Compound; System; Functional; Remark; Result
Al/Ru-terminated RuAl(110) bearing a Me-amd adlayer; 1.01 nm² cell, Me-amd: N,N'-dimethylacetamidinate; optB88-vdW//rev-vdW-DF2; not checked against measurements; "average formation energy per adsorbate at a coverage of 1.0 nm⁻², relative to gas-phase CH₄, NH₃ and H₂ 2.71 eV; average formation energy per adsorbate at a coverage of 2.0 nm⁻², relative to gas-phase CH₄, NH₃ and H₂ 2.63 eV; average formation energy per adsorbate at a coverage of 3.0 nm⁻², relative to gas-phase CH₄, NH₃ and H₂ 2.79 eV; average formation energy per adsorbate at a coverage of 3.9 nm⁻², relative to gas-phase CH₄, NH₃ and H₂ 3.04 eV"
F adlayer on the Ir(100) surface; cell cross-section 1.19 nm^2; RPBE//rev-vdW-DF2; a forced packing, past saturation; integral formation energy per adsorbate at 23.5 nm⁻², referred to gaseous F₂ -0.82 eV
CH₃O adlayer on the Al-terminated NiAl (100) facet; cell cross-section 1.0 nm^2; RPBE//rev-vdW-DF2; not checked against measurements; "average formation energy per adsorbate at a coverage of 10.0 nm⁻², relative to gas-phase CH₄, H₂O and H₂ 0.54 eV; average formation energy per adsorbate at a coverage of 11.0 nm⁻², relative to gas-phase CH₄, H₂O and H₂ 0.79 eV; average formation energy per adsorbate at a coverage of 12.1 nm⁻², relative to gas-phase CH₄, H₂O and H₂ 1.02 eV"